DFT results

crystal	space group	case	theory	remark	result
2H-aluminium nitride	-	hafnium–germanium complex (Hf_Al–Ge_Al), charge +1, spin 1/2, about C1 symmetry, nucleus: Al with 4 N at 1.88 to 1.90 Å, 5.3 Å from the atom with the most spin	HSE	this charge is never the stable one	²⁷Al quadrupolar coupling constant 2.52 MHz; η 0.21; Voronoi spin population of the atom 0.005 electrons; l = 0 projected spin population in the atom's PAW sphere 0.002 electrons; site-projected net spin of p character (PAW sphere) 0.002 electrons
α-aluminum(III) oxide	No. 167	zinc–calcium complex (Zn_Al–Ca_Al), charge -1, spin 1/2, about C1 symmetry, nucleus: Al with 6 O at 1.85 to 1.98 Å, 1.85 Å from the atom with the most spin	PBEsol on HSE06 geometries	-	²⁷Al quadrupolar coupling constant -2.53 MHz; Voronoi spin population of the atom -0.003 electrons